crystal	space group	case	theory	result
TiMoC₂	R-3m	(11-20) surface plane, slab thickness = 7.6 Å	WC	N(E) within ~0.2 eV of EF 0.576 states/eV per atom
Si7C	P-43m	Ge substituting for Si (next to 1 C), 1 in 28	LDA	N(E) within ~0.4 eV of EF 0.079 states/eV per atom
Be₂TaVB₂	P-6m2	neutral Ta-on-Be antisite defect, 24 atoms per supercell, pure elements as reference	PBEsol	formation energy E_f 6.79 eV
TaSi₂	I4/mmm	-	PBE	N(E) within ~0.2 eV of EF 0.274 states/eV per atom; mean Fermi velocity ⟨vF⟩ 7.662 10⁵ m/s